Calculated properties

## CoGaAl (Pnma)
r2SCAN results
mean Bader basin volume V_Bader of Co: 18.5 Å3
mean Bader basin volume V_Bader of Ga: 17.5 Å3
mean Bader basin volume V_Bader of Al: 8.1 Å3

## SrNb2As2 (I4/mmm, #139)
r2SCAN results
optical reflectivity R at 450 nm: 45 %
optical reflectivity R at 550 nm: 42 %
optical reflectivity R at 633 nm: 43 %
optical reflectivity R at 650 nm: 42 %

## YTa2Fe2 (I4/mmm, #139)
r2SCAN results
CIELAB lightness: 78
a* coordinate in CIELAB color space: -2
b* (CIELAB color): 0.00
CIELAB chroma C*: 2

## Hf2Co2In (P4/mbm, #127)
r2SCAN results
C11: 210 GPa
C12: 99.7 GPa
C13: 95.4 GPa
C33: 186 GPa
C44: 89.0 GPa
C66: 75.1 GPa